First-principles data

Calculations on an O atom (of a hydroxyl; neighbours In at 2.12 Å (which has 6 O), In at 2.24 Å (4 O), In at 2.50 Å (6 O); H at 1.003 Å; 1.0 Å from the defect) at interstitial H (charge -1; as a hydroxyl; nearest metals Zn at 2.4 Å, In at 2.6 Å, In at 2.9 Å, In at 3.0 Å and In at 3.0 Å) in amorphous ternary oxide containing indium and zinc in a mole ratio of 5 to 1 with HSE06 ΔSCF on r2SCAN geometries (remark: a learned potential made the glass; the structure isn't a minimum in HSE06; it may ionize in a larger cell; metals trap two of the electrons, and in HSE06 such forms are almost never as stable as charge +1; includes a lasting rearrangement of the glass; without the cell's charged background, about 0.2 eV higher per unit of positive charge) yield a core-level O 1s binding-energy shift (relative to its element's mean in the defect-free film) of 0.88 eV.
Calculations on the reaction Ru(PhEt)* + O* → Ru* + cyclo[C(CH2CH3)CH(O)CHCHCHCH]* on Ru(10-15) (PhEt: ethylbenzene) with harmonic transition-state theory on optB88-vdW//rev-vdW-DF2 (remark: the same calculation in rev-vdW-DF2 missed its lab check on barriers; an adsorbate's ring lies on the surface, and has nearly left its metal; the barrier may be too low, as DFT didn't follow the whole path; a much lower path may exist; only an estimate, as no saddle converged) yield a log10 of the forward rate constant in s⁻¹ (200 °C, per site at unit coverages) of -16.8, a log10 of the forward rate constant in s⁻¹ (300 °C, per site at unit coverages) of -11.3 and a log10 of the forward rate constant in s⁻¹ (400 °C, per site at unit coverages) of -7.5.